Calculated properties

Within r²SCAN+rVV10, a Si atom (in C2H7OSi; bonded to O and 2 C, and to O of the surface) of the adsorbed product of the step O-SiMe2(NMe2)* + H2O → O-SiMe2(OH)* + HNMe2 (earlier: SiMe2(NMe2)2 binds at O-H and loses NMe2 as HNMe2) on silanol-terminated SiO<sub>2</sub> (α-cristobalite, (101) face) with 4.9 single ≡Si–OH sites per nm² (coverage 0.61 per nm²) (remark: the product may have lower forms) is found to have a bond length Si-O of 1.66 Å, a bond length Si-C of 1.85 Å, a bond length Si-O (to the surface) of 1.63 Å and a height above the adsorbate-free surface's top heavy atom of 1.5 Å.